Computed values

| compound | case | theory | remark | result |
|---|---|---|---|---|
| non-defective Si-O bond near the SiO₂-on-Si₀.₇₅Ge₀.₂₅(001) interface (Si₀.₇₅Ge₀.₂₅ strained to Si) | 0.8 Å into the amorphous SiO2 from interface 1, total charge 0, reaction: Si-O + NH3 → Si-NH2 + H-O | RPBE | one path at one site in one model; may include a change elsewhere in the stack; not checked against measurements | energy of the initial state with respect to the neutral site plus free NH₃ 1.06 eV; ΔETS vs. neutral site + NH₃(g) 3.29 eV; final-state energy relative to the isolated neutral site and gas-phase NH₃ 2.97 eV |
| regular Si–Si linkage near the (001) Si/SiO₂ interface (model #2) | 1.9 Å into the Si from interface 1, total charge 0, reaction: Si-Si + NH3 → Si-NH2 + H-Si | RPBE | one path at one site in one model; an end point may not be fully relaxed; the path dips below its start; not checked against measurements | energy of the initial state with respect to the neutral site plus free NH₃ 0.75 eV |